gaseous AsMe2(NiPr2), name: (diisopropylamino)dimethylarsine
functional: binary-encounter-Bethe (BEB) theory on G0W0 levels//ωB97X-D3(BJ)
remark: this method missed its lab check
peak value of the total electron ionisation cross-section Q_ion: 31.4 Å²

gaseous BCl(NEt2), name: chloro(diethylamido)boron
functional: binary-encounter-Bethe (BEB) theory on G0W0 levels//ωB97X-D3(BJ)
remark: this method missed its lab check
peak value of the total electron ionisation cross-section Q_ion: 19.2 Å²

gaseous Si(O)H(OH), name: hydrido(hydroxo)oxosilicon
functional: binary-encounter-Bethe (BEB) theory on Hartree-Fock orbitals with an ωB97M-V threshold
remark: this method missed its lab check
peak value of the total electron ionisation cross-section Q_ion: 6.35 Å²

gaseous Rh(CO)(PH3), name: carbonyl(phosphine)rhodium
functional: binary-encounter-Bethe (BEB) theory on G0W0 levels//ωB97X-D3(BJ)
remark: not checked against measurements
peak value of the total electron ionisation cross-section Q_ion: 15.7 Å²
electron energy E_max at peak ionization cross section: 71 eV

gaseous Se(NH2)(NHtBu), name: amido(tert-butylamido)selenium
functional: binary-encounter-Bethe (BEB) theory on G0W0 levels//ωB97X-D3(BJ)
remark: this method missed its lab check
peak value of the total electron ionisation cross-section Q_ion: 21.6 Å²

gaseous GaMe2(dmp), name: (3-dimethylaminopropyl)dimethylgallium
functional: binary-encounter-Bethe (BEB) theory on Hartree-Fock orbitals with an ωB97M-V threshold
remark: this method missed its lab check
peak value of the total electron ionisation cross-section Q_ion: 24.1 Å²

gaseous BH(NH2)2, name: diaminoborane
functional: binary-encounter-Bethe (BEB) theory on Hartree-Fock orbitals with an ωB97M-V threshold
remark: this method missed its lab check
peak value of the total electron ionisation cross-section Q_ion: 7.26 Å²

gaseous SiH2I2, name: diiodosilane
functional: binary-encounter-Bethe (BEB) theory on Hartree-Fock orbitals with an ωB97M-V threshold
remark: this method missed its lab check
peak value of the total electron ionisation cross-section Q_ion: 14.1 Å²

gaseous SiCl2(NEt2), name: dichloro(diethylamido)silicon
functional: binary-encounter-Bethe (BEB) theory on Hartree-Fock orbitals with an ωB97M-V threshold
remark: this method missed its lab check
peak value of the total electron ionisation cross-section Q_ion: 21.2 Å²

gaseous GeH2(NMe3), name: dihydrido(trimethylamine)germanium
functional: binary-encounter-Bethe (BEB) theory on Hartree-Fock orbitals with an ωB97M-V threshold
remark: this method missed its lab check
peak value of the total electron ionisation cross-section Q_ion: 15.2 Å²

gaseous SiF3(acac), name: (acetylacetonato)trifluorosilane
functional: binary-encounter-Bethe (BEB) theory on Hartree-Fock orbitals with an ωB97M-V threshold
remark: this method missed its lab check
peak value of the total electron ionisation cross-section Q_ion: 17.0 Å²

gaseous Y(SMe)3, name: tris(methanethiolato)yttrium
functional: binary-encounter-Bethe (BEB) theory on G0W0 levels//ωB97X-D3(BJ)
remark: not checked against measurements
peak value of the total electron ionisation cross-section Q_ion: 27.2 Å²
electron energy E_max at peak ionization cross section: 62 eV

gaseous AsH2(SH), name: (sulfanyl)arsine
functional: binary-encounter-Bethe (BEB) theory on Hartree-Fock orbitals with an ωB97M-V threshold
remark: this method missed its lab check
peak value of the total electron ionisation cross-section Q_ion: 8.93 Å²

gaseous Ir(C2H4), name: (ethylene)iridium
functional: binary-encounter-Bethe (BEB) theory on G0W0 levels//ωB97X-D3(BJ)
remark: not checked against measurements
peak value of the total electron ionisation cross-section Q_ion: 14.8 Å²
electron energy E_max at peak ionization cross section: 65 eV

gaseous Ga(SMe)3, name: tris(methanethiolato)gallium
functional: binary-encounter-Bethe (BEB) theory on G0W0 levels//ωB97X-D3(BJ)
remark: this method missed its lab check
peak value of the total electron ionisation cross-section Q_ion: 24.5 Å²

gaseous PMe2(SMe), name: (methanethiolato)dimethylphosphine
functional: binary-encounter-Bethe (BEB) theory on Hartree-Fock orbitals with an ωB97M-V threshold
remark: this method missed its lab check
peak value of the total electron ionisation cross-section Q_ion: 16.2 Å²

gaseous MgCl(NHMe), name: chloro(methylamido)magnesium
functional: binary-encounter-Bethe (BEB) theory on G0W0 levels//ωB97X-D3(BJ)
remark: this method missed its lab check
peak value of the total electron ionisation cross-section Q_ion: 12.2 Å²

gaseous WO(NH2)2, name: diamidooxotungsten
functional: binary-encounter-Bethe (BEB) theory on G0W0 levels//ωB97X-D3(BJ)
remark: not checked against measurements
peak value of the total electron ionisation cross-section Q_ion: 13.2 Å²
electron energy E_max at peak ionization cross section: 74 eV

gaseous AlH2(NHMe), name: dihydrido(methylamido)aluminium
functional: binary-encounter-Bethe (BEB) theory on Hartree-Fock orbitals with an ωB97M-V threshold
remark: this method missed its lab check
peak value of the total electron ionisation cross-section Q_ion: 9.06 Å²

gaseous [CuI]2, name: copper monoiodide dimer
functional: binary-encounter-Bethe (BEB) theory on G0W0 levels//ωB97X-D3(BJ)
remark: not checked against measurements
peak value of the total electron ionisation cross-section Q_ion: 15.9 Å²
electron energy E_max at peak ionization cross section: 92 eV

gaseous AsOI2, name: diiodooxoarsenic
functional: binary-encounter-Bethe (BEB) theory on G0W0 levels//ωB97X-D3(BJ)
remark: this method missed its lab check
peak value of the total electron ionisation cross-section Q_ion: 15.7 Å²

gaseous AuH, name: gold monohydride
functional: binary-encounter-Bethe (BEB) theory on G0W0 levels//ωB97X-D3(BJ)
remark: not checked against measurements
peak value of the total electron ionisation cross-section Q_ion: 7.24 Å²
electron energy E_max at peak ionization cross section: 74 eV

gaseous Hf(NH2)4, name: tetraamidohafnium
functional: binary-encounter-Bethe (BEB) theory on G0W0 levels//ωB97X-D3(BJ)
remark: not checked against measurements
peak value of the total electron ionisation cross-section Q_ion: 16.9 Å²
electron energy E_max at peak ionization cross section: 74 eV

gaseous ZnFBr, name: bromofluorozinc
functional: binary-encounter-Bethe (BEB) theory on G0W0 levels//ωB97X-D3(BJ)
remark: this method missed its lab check
peak value of the total electron ionisation cross-section Q_ion: 7.88 Å²

gaseous GaCl2(OH2), name: aquadichlorogallium
functional: binary-encounter-Bethe (BEB) theory on Hartree-Fock orbitals with an ωB97M-V threshold
remark: this method missed its lab check
peak value of the total electron ionisation cross-section Q_ion: 11.3 Å²

gaseous Cr(CO)5(PF3), name: pentacarbonyl(trifluorophosphine)chromium
functional: binary-encounter-Bethe (BEB) theory on G0W0 levels//ωB97X-D3(BJ)
remark: not checked against measurements
peak value of the total electron ionisation cross-section Q_ion: 24.5 Å²
electron energy E_max at peak ionization cross section: 99 eV

gaseous Ge(allyl)Me3, name: (allyl)trimethylgermane
functional: binary-encounter-Bethe (BEB) theory on G0W0 levels//ωB97X-D3(BJ)
remark: this method missed its lab check
peak value of the total electron ionisation cross-section Q_ion: 21.8 Å²

gaseous BBr3(PMe3), name: tribromo(trimethylphosphine)boron
functional: binary-encounter-Bethe (BEB) theory on G0W0 levels//ωB97X-D3(BJ)
remark: this method missed its lab check
peak value of the total electron ionisation cross-section Q_ion: 28.7 Å²

gaseous OsO3, name: osmium trioxide
functional: binary-encounter-Bethe (BEB) theory on G0W0 levels//ωB97X-D3(BJ)
remark: not checked against measurements
peak value of the total electron ionisation cross-section Q_ion: 8.85 Å²
electron energy E_max at peak ionization cross section: 94 eV

gaseous PHEt, name: ethylhydridophosphorus
functional: binary-encounter-Bethe (BEB) theory on Hartree-Fock orbitals with an ωB97M-V threshold
remark: this method missed its lab check
peak value of the total electron ionisation cross-section Q_ion: 9.64 Å²

gaseous Co(SiH3)(CO)4, name: tetracarbonyl(silyl)cobalt
functional: binary-encounter-Bethe (BEB) theory on G0W0 levels//ωB97X-D3(BJ)
remark: not checked against measurements
peak value of the total electron ionisation cross-section Q_ion: 19.2 Å²
electron energy E_max at peak ionization cross section: 94 eV

gaseous AlMe(iPr), name: isopropyl(methyl)aluminium
functional: binary-encounter-Bethe (BEB) theory on Hartree-Fock orbitals with an ωB97M-V threshold
remark: this method missed its lab check
peak value of the total electron ionisation cross-section Q_ion: 15.0 Å²